Computed values

With r2SCAN+rVV10, we obtain for a (10-11)-oriented BaBi$_2$O$_6$ surface (P-31m) (3.7 Å thick film) a surface energy per unit area of 0.8 J m-2.

With optB88-vdW, we obtain for a (101)-oriented FeIr$_3$Ga$_2$ surface (P4/mmm) (8.5 Å thick film) (remark: doubtful: it includes the strain energy of another functional's geometry) a surface energy per unit area of 2.3 J m-2.

With MACE-MPA-0 (machine-learned potential), we obtain for a (100)-oriented LaRuCoB$_2$ surface (I-4m2) (9.4 Å thick film) a surface energy per unit area of 1.8 J m-2.

Calculations on the (100) surface of GaAl4P4As (Imm2) (3.9 Å film) with DFT-PBEsol yield a surface energy per unit area of 0.8 J m-2.